Computed values

Formula & Method & E − E_start [eV] \\
\hline
Si: the Si(001) surface with 1 Ge and 3 O added, and 1 Si removed, structure 8ddc9d & PBEsol & -5.38 \\